Simulation summary

| formula | space group | case | theory | result |
|---|---|---|---|---|
| iron indium germanide Fe₃InGe₂ | P6/mmm | - | r²SCAN | shear modulus μ 68 GPa; Young's modulus of elasticity 170 GPa |
| Li2BaGeTe4 | I-42m | (110) surface | r²SCAN | surface energy 0.34 J/m^2 |
| rock-salt YAs | Fm-3m | - | r²SCAN | RMS Fermi velocity vF,rms 6.02 10⁵ m/s; a-axis plasma frequency 1.72 eV; Drude plasma frequency for E ∥ b 1.72 eV; intraband plasma frequency for c-axis polarisation 1.72 eV |
| La3Ni2Si3 | Cmcm | - | r²SCAN, harmonic | highest lattice vibrational frequency from the r2SCAN meta-GGA 398 cm^-1; lowest phonon frequency at cell-doubling wave vectors from r2SCAN (negative values denote imaginary modes) 27 cm^-1; ω_upper/ω_lower of the lowest phonon gap (r2SCAN, 1 if none) 1.11; r2SCAN harmonic volumetric specific heat at 298 K 1.772 MJ/(m³·K) |
| Li₂BaSiTe₄ | I4̄2m | - | HSE06 | calculated band gap Eg 1.43 eV |
| scandium bismuth telluride Sc₂BiTe | P6₃/mmc | - | r²SCAN | B0 66 GPa |
| Rb2NdAs5O15 | Cc | (010) surface | r²SCAN | surface energy 0.60 J/m^2 |
| TaCo3 | R-3m | - | r²SCAN | magnetic moment per atom 0.47 Bohr magnetons per atom |